Computed values

Ba1 S4 Sr1 in P2/c, No. 13 | r2SCAN+rVV10 | net magnetization: 0.00 Bohr magnetons per atom